DFT results

Within r2SCAN+rVV10, cubic ThTaN3 is found to have a density of 11.49 g/cm³, an energy above competing phases of 227 meV/atom and a cohesive energy of 7.37 eV/atom. Within DFT-PBE, CePd4In3 (space group P4/mmm, tetragonal) is found to have a density of 9.66 g/cm³, an energy above competing phases of 94 meV/atom, a cohesive energy of 3.81 eV/atom and a states at Fermi level of 1.29 per eV per atom. Within r2SCAN+rVV10, ordered AuI0.5Br0.5 (space group Cmme, orthorhombic) is found to have a density of 8.43 g/cm³, an energy above competing phases of 7 meV/atom and a cohesive energy of 2.71 eV/atom. Within r2SCAN+rVV10, TmAgTe2 (space group R3m, rhombohedral) is found to have a density of 7.14 g/cm³ and an energy above competing phases of 23 meV/atom. In the lab, TmAgTe2 (trigonal, CuScS2 type, P3m1) shows a density of 7.93 g/cm³ (X-ray). InOs2O6 (space group P42/mnm) was studied in DFT-r2SCAN, where its density equals 9.54 g/cm³, its energy above competing phases equals 9 meV/atom, its cohesive energy equals 5.24 eV/atom and its states at Fermi level equals 0.29 per eV per atom. Tl2PbBr4 (space group I-42d, tetragonal) was studied in DFT-PBEsol, where its density equals 7.23 g/cm³. Within DFT-PBE, Li2OsPtB2 (space group Fdd2, orthorhombic) is found to have a density of 9.18 g/cm³, an energy above competing phases of 10 meV/atom, a cohesive energy of 5.32 eV/atom and a states at Fermi level of 0.11 per eV per atom. Within r2SCAN+U+rVV10, VTcBr2Cl4 (space group Cm, monoclinic) is found to have a density of 3.69 g/cm³ and an energy above competing phases of -20 meV/atom. Within r2SCAN+rVV10, KSrTaTcO6 (space group F-43m) is found to have a density of 6.67 g/cm³ and a cohesive energy of 6.23 eV/atom. Rb2Mn2CrS4 (space group Ima2, orthorhombic) was studied in DFT-r2SCAN, where its density equals 3.50 g/cm³, its energy above competing phases equals 29 meV/atom and its cohesive energy equals 3.79 eV/atom. Within DFT-r2SCAN, Ba2NbO3N (space group Cmcm) is found to have a density of 6.23 g/cm³, an energy above competing phases of -41 meV/atom and a cohesive energy of 6.06 eV/atom. Within DFT-PBE, In2WO4 (space group I-42d) is found to have a density of 4.91 g/cm³ and a cohesive energy of 5.22 eV/atom.